Computed values

Within transition-state theory on optB88-vdW//r2SCAN+rVV10, the reaction O-H* + HfCpCl3 → O-HfCl3* + CpH (HfCpCl3 = trichloro(cyclopentadienyl)hafnium) on OH-terminated amorphous Al2O3 (7.2 OH nm⁻²) (1.11 nm² periodic slab, gas held at 10 Pa) (remark: r2SCAN+rVV10 missed its lab check on sticking probabilities; a higher saddle may lie on the way; includes a surface proton's move; one patch of a glass that a learned potential made; other bonds change too; the slab has a lower form; with estimated vibrations) is found to have a log10 of the net rate per site in s⁻¹, ignoring competing reactions (150 °C) of 0.4, a log10 of the net rate per site in s⁻¹, ignoring competing reactions (250 °C) of 2.5, a log10 of the net rate per site in s⁻¹, ignoring competing reactions (350 °C) of 2.9 and a log10 of the net rate per site in s⁻¹, ignoring competing reactions (450 °C) of 2.1.

A Cl atom (in Cl3Mo; bonded to Mo, and to 2 Mo of the surface) of the adsorbed product of the step MoCl4* → MoCl3* + Cl* (earlier: MoCl5 dissociates at its bond to Cl) on uncovered (110) face of molybdenum (surface concentration Γ = 0.89 nm⁻²) was studied in r2SCAN ΔSCF on r2SCAN+rVV10 geometries (remark: its lab check passed, but had no case like this; the product may have lower forms), where its core-level Cl 2p3/2 binding energy (from the Fermi level, calibrated to one measured line) equals 199.16 eV.

Sn on Si's site next to interstitial O in alpha-quartz SiO2 in P3221 (charge +2, spin 1, about C1 symmetry, nucleus: O with 1 O at 1.22 Å, part of the defect and with the most spin) was studied in r2SCAN on HSE06 geometries (remark: in a test radical the isotropic part was over 25% off the all-electron value), where its isotropic ¹⁷O hyperfine coupling a equals -60.6 MHz and its axial ¹⁷O hyperfine coupling b (A∥ = a + 2b) equals 54.4 MHz.

Within rev-vdW-DF2//r2SCAN+rVV10, the reaction Si2Cl6(g) + H* → SiCl3* + SiHCl3(g) (exchange with a surface group; the two bonds swap partners) at a surface Ge atom next to Si on 2×1-reconstructed silicon (001) surface passivated with hydrogen (lateral cell size 2.36 nm²) (remark: not checked against measurements; a lower path may exist) is found to have an activation barrier (from the adsorbed state) of 2.10 eV, a transition-state energy (relative to the separated reactants) of 1.61 eV, a reverse barrier (from the adsorbed products) of 2.58 eV and an overall barrier (largest rise from any state to a later one, desorption included) of 2.10 eV.

gaseous CrOBr⁺ (triplet, cation of: bromooxochromium) was studied in ωB97X-D3(BJ) (remark: a ground state's spin is unsure), where its Hirshfeld charge on the Cr atom equals 1.06 e, its Hirshfeld charge on the O atom equals -0.11 e, its Hirshfeld charge on the Br atom equals 0.05 e, its Hirshfeld spin population on the Cr atom equals 2.27, its Hirshfeld spin population on the O atom equals -0.32 and its Hirshfeld spin population on the Br atom equals 0.05.

Within DFT-PBEsol, the step along [010] on the (100) surface of Al in Fm-3m (unreconstructed, one layer high, from the vicinal (701) surface with terraces 14.1 Å wide) is found to have a lowering of the step energy by relaxation (per period) of 55 meV, a number of missing neighbours per period (within 3.41 Å, beyond the terraces') of 2, a step period of 4.02 Å and a step height of 2.01 Å.

Within r2SCAN+rVV10, one Cl2 molecule on free-standing monolayer h-BN with a six-atom hole (one ring) whose 6 rim atoms each carry one H (remark: r2SCAN+rVV10 missed its lab check on the few such cases measured; bonds of the sheet break open; the molecule pulls one of the sheet's atoms from its place; HCl comes free of the sheet; one such state, which may not be the lowest) is found to have an energy relative to the free gas (dissociated) of -2.66 eV.

intermetallic YMgPd in P-62m (cell and coordinates from the r²SCAN meta-GGA) was studied in r2SCAN + Boltzmann transport with a constant mean free path (remark: not checked against measurements), where its transverse orbital magnetoresistance Δρ/ρ (averaged over three axes, with field times mean free path at 100 T nm) equals 3.6 %, its transverse orbital magnetoresistance Δρ/ρ (averaged over three axes, with field times mean free path at 1000 T nm) equals 65 %, its longitudinal orbital magnetoresistance Δρ/ρ (averaged over three axes, with field times mean free path at 100 T nm) equals 2.1 % and its longitudinal orbital magnetoresistance Δρ/ρ (averaged over three axes, with field times mean free path at 1000 T nm) equals 31 %.